First-principles data

GaAs (F4̄3m), ordered alloy with Si substituting for 1 of 8 As atoms, F4̄3m Ga₈As₇Si cell, zero net charge, (111)[112̄] shear deformation with all other strains free to relax by r2SCAN meta-GGA (remark: on a k-mesh that may miss the band edges) → computed E_g at a shear strain of 0% (highest filled to lowest empty state, 0 if the solute contributes carriers) 0.00 eV, computed E_g at a shear strain of 1.4% (highest filled to lowest empty state, 0 if the solute contributes carriers) 0.00 eV, computed E_g at a shear strain of 3.5% (highest filled to lowest empty state, 0 if the solute contributes carriers) 0.00 eV, computed E_g at a shear strain of 7% (highest filled to lowest empty state, 0 if the solute contributes carriers) 0.00 eV, computed E_g at a shear strain of 10.5% (highest filled to lowest empty state, 0 if the solute contributes carriers) 0.00 eV, computed E_g at a shear strain of 14% (highest filled to lowest empty state, 0 if the solute contributes carriers) 0.00 eV
ScN (Fm3̄m), under (110)[11̄0] shear, all other stress components relaxed by HSE06 on r2SCAN geometries (remark: past the first instability in r2SCAN; on a coarse k-mesh that may miss the band edges) → E_g at the highest stress reached with r2SCAN 0.91 eV
Ge (Fd-3m), ordered alloy with Zn on 1 of 16 Ge sites, neutral Ge15Zn cell of symmetry F-43m, in shear on (111) along [11-2], other stresses relaxed by HSE06 on r2SCAN geometries (remark: on a coarse k-mesh that may miss the band edges) → band gap at the r2SCAN peak stress (highest occupied to lowest unoccupied level, zero if the solute adds carriers) 0.00 eV
AlSb (F-43m), in tension along [100], other stresses relaxed by HSE06 on r2SCAN geometries (remark: on a coarse k-mesh that may miss the band edges) → E_g at the highest stress reached with r2SCAN 0.00 eV
SrTiO3 (Pm-3m), cleavage on the (111) plane, cubic perovskite structure, a cut that shares one atomic plane's atoms between the two sides, with O outermost on one side and Sr and O on the other by r2SCAN meta-GGA (remark: in r2SCAN the structure is unstable, or nearly so, even before it's strained; this cut was chosen for its relaxed work, and a flat one may break fewer bonds; on a k-mesh that may miss the band edges) → computed band gap at a rigid opening of 0.15 Å 2.20 eV, computed band gap at a rigid opening of 0.3 Å 1.93 eV, computed band gap at a rigid opening of 0.45 Å 1.64 eV, computed band gap at a rigid opening of 0.6 Å 1.38 eV, computed band gap at a rigid opening of 0.8 Å 1.08 eV, computed band gap at a rigid opening of 1.05 Å 0.79 eV
SrF₂ (Fm3̄m), CaF2-type, under uniaxial tensile stress along [100] by r2SCAN meta-GGA (remark: on a k-mesh that may miss the band edges; past the first instability in r2SCAN) → computed E_g at 47.5% strain in tension 3.00 eV, computed E_g at 50% strain in tension 2.80 eV, computed E_g at 52.5% strain in tension 2.61 eV, computed E_g at 55% strain in tension 2.43 eV, computed E_g at 57.5% strain in tension 2.26 eV, computed E_g at 60% strain in tension 2.09 eV